Computed values

## B1 common salt, (110) facet, slab thickness = 6.0 Å
DFT (PBE) results
mean distance to the nearest neighbour: 2.784 Å
distance between the film's outermost nuclei: 3.997 Å
shortest distance between two atoms: 2.736 Å

## MoWC [P21212], (010) facet, slab thickness = 7.8 Å
DFT (PBE) results
mean distance to the nearest neighbour: 2.091 Å
distance between the film's outermost nuclei: 6.452 Å
shortest distance between two atoms: 2.076 Å

## AlGa2As3 [P3m1], (11-20) facet, slab thickness = 8.1 Å
DFT (PBE) results
mean distance to the nearest neighbour: 2.472 Å
distance between the film's outermost nuclei: 6.640 Å
shortest distance between two atoms: 2.450 Å

## gadolinium(III) oxide [R-3c], (0001) facet, slab thickness = 7.5 Å
DFT (PBEsol) results
mean distance to the nearest neighbour: 2.182 Å
distance between the film's outermost nuclei: 6.117 Å
shortest distance between two atoms: 2.089 Å